When ScLaAgCu intermetallic (F-43m) is calculated with HSEsol, the mean density of states in a window of roughly ±0.2 eV centred on E_F is 0.556 states/eV per atom.